Calculated properties

## amorphous In-Ga-Zn-O (In:Ga:Zn = 3:2:1), H atom (of a hydroxyl; nearest O at 0.983 and 1.74 Å; its O has Zn at 1.93 Å (which has 4 O), Zn at 1.94 Å (4 O)) at interstitial H (charge +1; as a hydroxyl; nearest metals Zn at 2.4 Å, Ga at 2.5 Å, Zn at 2.5 Å, In at 2.9 Å and In at 3.1 Å)
DFT-r2SCAN results
remark: such values missed their lab check, which had only other elements; a learned potential made the glass
quadrupolar coupling C_Q(²H): 0.231 MHz
EFG asymmetry parameter η: 0.09

## amorphous In-Ga-Zn-O (In:Ga:Zn = 2:1:3), H atom (neighbours Ga at 1.61 Å (which has 3 O), In at 2.07 Å (4 O); nearest O at 2.63 and 2.65 Å) at interstitial H (charge -1; as H on metal; nearest metals Ga at 1.6 Å, In at 2.1 Å, In at 2.9 Å, Zn at 3.4 Å and Ga at 3.7 Å)
LAK on r2SCAN geometries results
remark: such values missed their lab check, which had only other elements; a learned potential made the glass; usually not the lowest form at this charge; includes a lasting rearrangement of the glass
quadrupolar coupling C_Q(²H): 0.073 MHz
EFG asymmetry parameter η: 0.23

## amorphous In-Ga-Zn-O (In:Ga:Zn = 2:1:2), H atom (of a hydroxyl; nearest O at 0.971 and 2.26 Å; its O has Ga at 2.10 Å (which has 5 O), Zn at 2.14 Å (5 O), In at 2.19 Å (6 O)) at interstitial H (charge -1; as a hydroxyl; nearest metals Ga at 2.3 Å, Ga at 2.5 Å, Ga at 2.6 Å, Zn at 2.6 Å and In at 2.6 Å)
HSE06 on r2SCAN geometries results
remark: such values missed their lab check, which had only other elements; a learned potential made the glass; metals trap two of the electrons, and in HSE06 such forms are almost never as stable as charge +1; includes a lasting rearrangement of the glass
quadrupolar coupling C_Q(²H): 0.280 MHz
EFG asymmetry parameter η: 0.03

## amorphous InGaZnO4 generated with a cooling rate of 3 K/ps, H atom (neighbours Zn at 1.65 Å (which has 4 O), Ga at 1.65 Å (2 O); nearest O at 2.58 and 2.60 Å) at an O vacancy with one H 2.3 Å away (charge -1; as H on metal; the missing O was bonded to 2 In and 1 Ga; the metals nearest to the vacant site are Ga at 1.4 Å, In at 1.8 Å, In at 2.2 Å, Ga at 3.3 Å and Zn at 3.5 Å)
LAK on r2SCAN geometries results
remark: such values missed their lab check, which had only other elements; a learned potential made the glass; metals trap two of the electrons, and in HSE06 such forms are almost never as stable as charge +1
quadrupolar coupling C_Q(²H): 0.104 MHz
EFG asymmetry parameter η: 0.11

## amorphous In-Ga-Zn-O (In:Ga:Zn = 1:4:1), H atom (of a hydroxyl; nearest O at 0.981 and 1.96 Å; its O has Ga at 1.84 Å (which has 4 O), Zn at 2.05 Å (4 O)) at interstitial H (charge +1; as a hydroxyl; nearest metals Ga at 2.4 Å, Zn at 2.5 Å, Ga at 3.1 Å, Ga at 3.2 Å and Ga at 3.3 Å)
DFT-r2SCAN results
remark: such values missed their lab check, which had only other elements; a learned potential made the glass; includes a lasting rearrangement of the glass
quadrupolar coupling C_Q(²H): 0.246 MHz
EFG asymmetry parameter η: 0.11

## indium zinc oxide (amorphous, 2 In per 1 Zn), H atom (of a hydroxyl; nearest O at 0.990 and 1.58 Å; its O has Zn at 1.96 Å (which has 4 O), In at 2.12 Å (6 O)) at interstitial H (charge -1; as a hydroxyl; nearest metals In at 2.5 Å, Zn at 2.5 Å, In at 2.6 Å, In at 2.7 Å and In at 3.0 Å)
LAK on r2SCAN geometries results
remark: such values missed their lab check, which had only other elements; a learned potential made the glass; it may ionize in a larger cell; metals trap two of the electrons, and in HSE06 such forms are almost never as stable as charge +1
quadrupolar coupling C_Q(²H): 0.206 MHz
EFG asymmetry parameter η: 0.05

## Ga2O3 in the amorphous state, H atom (neighbours Ga at 1.62 Å (which has 4 O), Ga at 1.78 Å (3 O); nearest O at 2.40 and 2.46 Å; H at 2.18 Å) at an O vacancy holding two H (charge 0; as two H on metals; the missing O was bonded to 3 Ga; nearest metals Ga at 1.6 Å, Ga at 2.0 Å, Ga at 2.1 Å, Ga at 3.0 Å and Ga at 3.6 Å)
DFT-r2SCAN results
remark: such values missed their lab check, which had only other elements; a learned potential made the glass
quadrupolar coupling C_Q(²H): 0.078 MHz
EFG asymmetry parameter η: 0.25

## gallium zinc oxide (amorphous, 1 Ga per 2 Zn), H atom (of a hydroxyl; nearest O at 1.002 and 1.60 Å; its O has Ga at 1.85 Å (which has 4 O), Zn at 2.00 Å (4 O), Zn at 2.32 Å (5 O)) at interstitial H (charge +1; as a hydroxyl; nearest metals Zn at 2.2 Å, Ga at 2.5 Å, Zn at 2.5 Å, Zn at 2.9 Å and Ga at 3.0 Å)
HSE06 on r2SCAN geometries results
remark: such values missed their lab check, which had only other elements; a learned potential made the glass
quadrupolar coupling C_Q(²H): 0.188 MHz
EFG asymmetry parameter η: 0.08

## amorphous In-Ga-Zn-O (In:Ga:Zn = 1:3:6), H atom (neighbours Ga at 1.54 Å (which has 3 O), Zn at 2.20 Å (4 O); nearest O at 2.43 and 2.56 Å) at an O vacancy holding one H (charge -1; as H on metal; the missing O was bonded to 2 Ga and 1 Zn; nearest metals Ga at 1.7 Å, Zn at 1.9 Å, Ga at 2.5 Å, Zn at 3.2 Å and Ga at 3.3 Å)
LAK on r2SCAN geometries results
remark: such values missed their lab check, which had only other elements; a learned potential made the glass; it may ionize in a larger cell; metals trap two of the electrons, and in HSE06 such forms are almost never as stable as charge +1
quadrupolar coupling C_Q(²H): 0.084 MHz
EFG asymmetry parameter η: 0.08

## amorphous In2O3, H atom (neighbours In at 1.90 Å (which has 4 O), In at 2.04 Å (5 O); nearest O at 2.57 and 2.64 Å) at interstitial H (charge -1; as H on metal; nearest metals In at 1.9 Å, In at 2.0 Å, In at 2.8 Å, In at 3.0 Å and In at 3.3 Å)
HSE06 on r2SCAN geometries results
remark: such values missed their lab check, which had only other elements; a learned potential made the glass; usually not the lowest form at this charge
quadrupolar coupling C_Q(²H): 0.057 MHz
EFG asymmetry parameter η: 0.14